ordered KTa₀.₅Nb₀.₅O₃ [Fm3̄m] was studied in r2SCAN, where its atomic volume equals 13 Å³ per atom.
CoPt₂Ni₃ (112̄0) [P3m1] (6.6 Å film) was studied in HSE06, where its total magnetic moment per atom equals 1.0 Bohr magnetons per atom.
Within r2SCAN+SOC, ordered Sc₂In₀.₅Al₀.₅ [Amm2] is found to have a calculated band gap of 0.0 eV.
ordered RuGe₀.₅Si₀.₅ (1 0 0) [P2₁] (9.5 Å film) was studied in PBEsol, where its WF equals 4.7 eV.
rubidium tetrabromoaurate (0 0 1) [P2₁/c] (8.7 Å film) was studied in GLLB-SC, where its calculated direct band gap equals 2.740 eV.
Within PBEsol, As replacing Sn in MgMnSn [P4/nmm] (1 in 8) is found to have a mean density of states in a window of roughly ±0.4 eV centred on EF of 0.587 states/eV per atom, a spin polarisation near the Fermi level of -19.37 %, a net magnetic moment of the simulation cell (spin only) of 17.34 Bohr magnetons and a maximum site-projected spin moment of 2.377 Bohr magnetons.
Within HSE12s, NiCu₂Sn₄ (0001) [R3̄m] (8.8 Å film) is found to have a WF of 4.1 eV.
A neutral Mg-on-Ba antisite in BaSrMg2Si2 [P4mm] (24-atom cell, from the pure elements) was studied in r2SCAN, where its E_f equals 1.8 eV.
Within PBEsol, Zr₂CrN₃ (0 1 0) [Immm] (9.0 Å film) is found to have a total magnetic moment per atom of 0.4 Bohr magnetons per atom.
A neutral vacancy on the Sb sublattice (site 4 of 6) in In₇AsSb₆ [R3m] (42-atom cell) was studied in WC, where its mean density of states in a window of roughly ±0.4 eV centred on EF equals 0.161 states/eV per atom.
Within r2SCAN, Fe replacing Pt (next to 3 Pt and 3 Te) in mitrofanovite Pt₃Te₄ (1 in 12) is found to have a unit cell dimension a of 4.005 Å, a c-axis lattice parameter of 37.09 Å, a mean distance between the dopant and its 6 nearest neighbours of 2.636 Å and a relative variation of the volume per atom of 0.206 %.
A (10-10) film of MnNi5 (about 7 Å thick ({11-20} on the underlying hexagonal axes), with Pt for the outermost Ni) was studied in HSE06, where its total magnetic moment per atom equals 1.3 Bohr magnetons per atom.
Within HSE06, MgPd₆Zn₅ (0 1 0) [Cmmm] (6.1 Å film) is found to have a mean density of states in a window of roughly ±0.2 eV centred on EF of 0.372 states/eV per atom.
Within r2SCAN, Pt replacing Pd (next to 4 In, 6 Pd and 4 Zn) in Pd₃ZnIn₂ [P4/mmm] (1 in 12) is found to have a mean density of states in a window of roughly ±0.4 eV centred on EF of 0.352 states/eV per atom.
A film, in (100) orientation, of Ba₂TiSe₄ (about 7 Å thick (on the ordered crystal's own axes), with S for the outermost Se) was studied in HSE06, where its calculated direct band gap equals 0.750 eV.
Within r2SCAN+D3(BJ), Sb₄ScBi₃Se₆Te₆ [Pm] is found to have a mass density of 6.561 g cm⁻³, a mean nearest-neighbour (NN) spacing of 2.896 Å, a unit cell dimension a of 7.287 Å, a lattice constant b of 4.165 Å, a c-axis lattice parameter of 20.13 Å and a β angle of the conventional unit cell of 96.66 °.
Within r2SCAN, the (100) surface of MnFe3Ni [I4mm] (9.7 Å film) is found to have a mean nearest-neighbour (NN) spacing of 2.430 Å, a height difference between the highest and lowest nuclei in the film of 8.762 Å and a shortest interatomic contact of 2.329 Å.
Within PBEsol, Ir4InSe8 [F-43m] is found to have an atomic volume of 23 Å³ per atom.
Within r2SCAN+rVV10, neutral Ti on the Zr site in ordered Hf₀.₂Zr₀.₄Ti₀.₄N [Immm] (50-atom cell, from the pure elements) is found to have an E_f of 0.1 eV.
Within PET-MAD-S 1.6 (machine-learned potential), Y₄C₂Te [R3̄m] is found to have an atomic volume of 23 Å³ per atom.
Br substituting for O (site 1 of 6) in Bi2S3O12 [C2/c] (1 in 24) was studied in HISS, where its calculated HOMO-LUMO energy gap ΔEHL equals 2.648 eV, its net magnetic moment of the simulation cell (spin only) equals 1 Bohr magnetons and its maximum site-projected spin moment equals 0.357 Bohr magnetons.
Within vdW-DF-C09, Zr₂NiCu [P2₁/m] is found to have a mean density of states in a window of roughly ±0.2 eV centred on EF of 0.833 states/eV per atom.
TiNi₅Cu₂ (1 0 0) [I4/mmm] (7.2 Å film) was studied in HSE06, where its WF equals 4.4 eV.
Within PBEsol, BaAl₂Te₄ (1 0 1) [P4/nbm] (5.2 Å film) is found to have an electron affinity (EA) of 3.0 eV.
Au replacing Cu in infinite-layer SrCuO₂ (1 in 8) was studied in r2SCAN, where its unit cell dimension a equals 3.949 Å, its c-axis lattice parameter equals 3.436 Å, its mean distance between the dopant and its 4 nearest neighbours equals 2.048 Å and its relative variation of the volume per atom equals 1.809 %.
YBiMo₂N₆ [C2/c] was studied in HSE06, where its median energy of optical transitions equals 5.564 eV.
Lu5Si3O [Fmmm] was studied in HSE06, where its mean density of states in a window of roughly ±0.4 eV centred on EF equals 0.496 states/eV per atom.
ordered InTe₀.₅Se₀.₅ (112̄0) [R3̄m] (6.4 Å film) was studied in WC, where its mean density of states in a window of roughly ±0.2 eV centred on EF equals 0.469 states/eV per atom.
ordered Ag₂Te₀.₅Se₂.₅ (1 1 0) [I4/m] (12.3 Å film) was studied in r2SCAN+SOC, where its WF equals 5.0 eV.
Zr₄Sn₂CN (112̄0) [P3̄m1] (8.3 Å film) was studied in LDA, where its mean density of states in a window of roughly ±0.2 eV centred on EF equals 0.525 states/eV per atom.
A two-dimensional crystal of AuInTe₂ was studied in HSE06, where its calculated largest energy gap near the Fermi level equals 2.509 eV and its calculated HOMO-LUMO energy gap ΔEHL equals 2.509 eV.
Within PBEsol, Y₅N (112̄0) [R3̄m] (3.5 Å film) is found to have a surface energy per unit area of 1.2 J/m2.